First-principles data

According to DFT (PBE), LiNa₃BrCl₃ (Imm2, orthorhombic) (remark: doubtful) has a directionally averaged hole effective mass (harmonic mean) of 2.274 m0.
According to DFT-LDA, PbGeO₂ (Cm, monoclinic) (remark: doubtful) has a directionally averaged hole effective mass (harmonic mean) of 0.536 m0.
At the WC level, Al3As2Sb (P3m1) (+1% biaxial strain in the (0001) plane) (remark: doubtful: the gap is so narrow that the bands may be inverted) shows a directionally averaged hole effective mass (harmonic mean) of 0.263 m0.
According to DFT-LDA, Zn₅Mg₃O₈ (Cm, monoclinic) (biaxially strained by -1.5% in the (100) plane) has a directionally averaged hole effective mass (harmonic mean) of 0.687 m0.